{"compound": "N at the Σ13 (431)[-111] symmetric tilt grain boundary in bcc Mo", "system": "one solute atom per 1.01 nm²", "method": "r2SCAN", "remark": "only its sign was checked against measurements", "Rice-Wang change in cleavage work per impurity atom (negative when embrittling), impurity at its minimum-energy site on either cleaved surface [eV]": -0.94, "solute-induced change in work of separation, with the solute at its most stable site on either fracture surface [J/m^2]": -0.15}
{"compound": "P solute at the Σ3 (112)[1-10] STGB in fcc Cu", "system": "0.63 nm² per solute atom", "method": "r2SCAN", "remark": "only its sign was checked against measurements", "change in Griffith work of interfacial separation per solute atom (Rice-Wang, negative if embrittling), solute kept at the site where cleavage finds it [eV]": -0.58, "Δ(2γ_int), solute left at its as-cleaved site [J/m^2]": -0.15}
{"compound": "Zn at the (10-12)[1-210] symmetric tilt grain boundary in hcp Ru", "system": "one solute atom per 0.69 nm²", "method": "PBEsol", "remark": "only its sign in r2SCAN was checked against measurements", "change in Griffith work of interfacial separation per solute atom (Rice-Wang, negative if embrittling), solute kept at the site where cleavage finds it [eV]": -0.57}